At the CCSD(T)//ωB97X-D3(BJ) level, the gas-phase dissociative electron attachment e⁻ + HfCpMe2 → HfCpMe⁻ + CH3 (remark: not checked against measurements) shows a thermochemical threshold Eth(0 K) of 2.51 eV.

According to LAK on r2SCAN geometries, an In atom (bonded to 5 O at 2.08 to 2.31 Å) in amorphous In-Ga-Zn oxide (In:Ga:Zn = 5:1:3) (defect-free, quenched sample 3) (remark: such values missed their lab check, which had only other elements; a learned potential made the glass) has a ¹¹⁵In nuclear quadrupole coupling constant (C_Q) of 177 MHz.

At the HSE06-D3(BJ)//r2SCAN+rVV10 level, the reaction GeH4(g) → GeH3* + H* (dissociative adsorption) at the two atoms of one dimer (bare Si and bare Si) on clean Si(001)-2×1 with −1.5% in-plane biaxial strain (periodic surface cell, 2.29 nm²) (remark: not checked against measurements) shows a reactant adsorption energy (negative if bound) of -0.56 eV and a reaction energy relative to the separated reactants of -2.44 eV.

According to DFT (r2SCAN), an O atom (bonded to 1 Ga and 2 Zn; 2.89 Å from the defect) at an O vacancy (charge 0; the missing O was bonded to 1 Ga and 2 Zn; nearest metals Ga at 1.5 Å, Zn at 1.7 Å, Zn at 1.9 Å, Ga at 2.7 Å and Ga at 2.7 Å) in amorphous InGaZnO₄ quenched at 270 K/ps (remark: not checked against measurements; a learned potential made the glass; includes a lasting rearrangement of the glass; with the core hole its sign may differ) has an O 1s binding energy shift without final-state effects, relative to the O average in the defect-free film of -0.66 eV and a defect-induced initial-state shift in the O 1s binding energy of the same atom of 0.07 eV.

According to r2SCAN+rVV10, a free-standing (100) film of 8 cation layers cut from polar orthorhombic (Pca21) Hf0.5Zr0.5O2 (polar axis c, Hf and Zr in alternate planes, with 2 × (O replaced by 2 F) on each face per 26 Å² cell) (remark: not checked against measurements) has an in-plane surface stress τ in the direction of the 5.04 Å cell vector (positive in tension) of 0.44 N/m, a surface stress perpendicular to the 5.04 Å cell edge (tensile positive) of -0.50 N/m and an absolute value of the shear surface stress τxy with x parallel to the 5.04 Å lattice vector of 0.76 N/m.

At the optB88-vdW//rev-vdW-DF2 level, Ru(PhEt)(chd) adsorbed on Ru(0001) precovered with 7.5 NH per nm² (1.59 nm² cell, PhEt: ethylbenzene, chd: 1,3-cyclohexadiene) (remark: the same calculation in rev-vdW-DF2 missed its lab check on clean surfaces; it binds differently on the clean surface) shows a change in E_ads with respect to the pristine surface (positive = less strongly bound) of 0.63 eV.

At the hybrid DFT (HSE06) level, (Mg, Ti)-codoped w-AlN with Mg on 25% and Ti on 25% of cation sites (cell and ions relaxed to zero stress, one Al₂₄Mg₁₂Ti₁₂N₄₈ SQS cell, single ferroelectric domain) (remark: not checked against measurements) shows a stiffness coefficient C11 of 304 GPa, a stiffness coefficient C12 of 137 GPa, a stiffness coefficient C13 of 123 GPa, a stiffness coefficient C33 of 214 GPa and a stiffness coefficient C44 of 98 GPa.

At the harmonic transition-state theory on RPBE//rev-vdW-DF2 level, the reaction AlH(EtCp)* → AlH* + (EtCp)* on Al/Ir-terminated IrAl(110) shows a log₁₀ of the forward rate constant kf (s⁻¹) at 200 °C of 10.5, a log₁₀ of the forward rate constant kf (s⁻¹) at 300 °C of 11.0, a log₁₀ of the forward rate constant kf (s⁻¹) at 400 °C of 11.4 and a log10 of the reverse reaction rate per site in s⁻¹ at unit coverages and 300 °C of 8.7.

At the r2SCAN-D4//ωB97X-D3(BJ) level, the reactant complex of the gas-phase oxidative addition Ir(MeCp) + CH3CH2I → Ir(C2H5)(MeCp)I (multiplicity = 3) (remark: not checked against measurements; strong spin-orbit coupling is left out) shows a relative enthalpy at 298 K (vs. separated reactants) of -148.5 kJ mol⁻¹.

At the CCSD(T)//ωB97X-D3(BJ) level, the gas-phase electron–GaBr₃ collision process yielding the GaBr₂⁺ fragment ion, a neutral Br atom and 2 free electrons (remark: not checked against measurements) shows a thermochemical threshold Eth(0 K) of 11.31 eV.

At the DFT (r2SCAN) level, an In atom (bonded to 5 O and 1 H; to 5 O without the defect; 2.13 Å from the defect) at interstitial H (charge -1; as H on metal; nearest metals In at 1.7 Å, In at 2.1 Å, Zn at 2.5 Å, In at 3.2 Å and In at 3.4 Å) in amorphous oxide with a metal composition of In:Ga:Zn = 2:1:1 (remark: not checked against measurements; a learned potential made the glass; usually not the lowest form at this charge; includes a lasting rearrangement of the glass; without the cell's charged background, about 0.2 eV higher per unit of positive charge; with the core hole its sign may differ) shows an In 1s binding energy shift without final-state effects, relative to the In average in the defect-free film of -0.19 eV and a defect-induced initial-state shift in the In 1s binding energy of the same atom of -0.19 eV.

According to LAK + Landauer transport, the (31-44) TB in TaN (WC structure) (remark: the same calculation in r2SCAN missed its lab check on pure metals' clean boundaries; a lower structure may exist; sensitive to the cell, as the crystal has few channels) has a specific resistance (resistance × area) of 200 fΩ m², an average reflection probability R of 83.0 % and an area-normalised Landauer conductance, G/A of 0.004149 ×10¹⁵ S/m².

At the r2SCAN+rVV10 level, w-AlN:Sc with Sc at 41.7% of cation sites ((0001) film, biaxial strain ε = +1%, one quasi-random cation arrangement in an Al₂₈Sc₂₀N₄₈ cell) shows an average Bader charge of Al of 2.49 e, an average Bader charge of Sc of 1.88 e and an average Bader charge of N of -2.24 e.

At the r2SCAN+rVV10 level, monoclinic ZrO₂, space group P21/c, with La on 6.25% and Ta on 6.25% of cation sites (film constrained in plane to the (001) net of the polar phase, biaxially strained by 0%, own lowest-energy orientation, alloy modeled by one Zr₂₈La₂Ta₂O₆₄ SQS) shows a density ρ of 6.204 g/cc and an effective phonon frequency of the polar modes of 333 1/cm.

According to LAK on r2SCAN geometries, an O atom (bonded to 3 Ga; 3.18 Å from the defect) at interstitial H (charge +1; as a hydroxyl; nearest metals Ga at 2.5 Å, Ga at 2.5 Å, Ga at 2.7 Å, Ga at 2.7 Å and Ga at 2.8 Å) in amorphous oxide with a metal composition of In:Ga:Zn = 1:4:1 (remark: such values missed their lab check; a learned potential made the glass) has a ¹⁷O NMR quadrupolar coupling parameter C_Q of 5.40 MHz.

According to PBE0-D3(BJ)//ωB97X-D3(BJ), the gas-phase dissociative electron attachment e⁻ + Ti(vinyl)4 → Ti(vinyl)3 + C2H3⁻ (remark: not checked against measurements) has a thermochemical threshold Eth(0 K) of 2.01 eV.